First-principles data

We ran DFT-r2SCAN on Bi2S6Ta3 [P6_3/mcm, hexagonal] and found that its density of electronic states g(E) within roughly 0.4 eV on either side of the Fermi level is 0.362 states/eV per atom.